{"formula": "Mg39O40Pb", "sg": "C2/m, no. 12", "xc": "the study of doping limits (r²SCAN, against HSE06's band edges)", "EF − EV at the p-type doping limit [eV]": -0.81, "n-type Fermi-level limit below EC [eV]": 4.27}
{"formula": "AsOsP", "sg": "Pmn2_1, no. 31", "xc": "the study of doping limits (r²SCAN, against HSE06's band edges)", "EF − EV at the p-type doping limit [eV]": -0.35, "n-type Fermi-level limit below EC [eV]": -0.98}
{"formula": "beta-tellurium trioxide", "xc": "the study of doping limits (r²SCAN, against HSE06's band edges)", "EF − EV at the p-type doping limit [eV]": 1.11, "n-type Fermi-level limit below EC [eV]": -2.06}
{"formula": "BaLu2Te4", "sg": "Pnma", "xc": "the study of doping limits (r²SCAN, against HSE06's band edges)", "EF − EV at the p-type doping limit [eV]": -0.61, "n-type Fermi-level limit below EC [eV]": -0.84}
{"formula": "AsB4P3", "sg": "Pmn2_1, no. 31", "xc": "the study of doping limits (r²SCAN+rVV10, against HSE06's band edges)", "EF − EV at the p-type doping limit [eV]": -1.23, "n-type Fermi-level limit below EC [eV]": -0.30}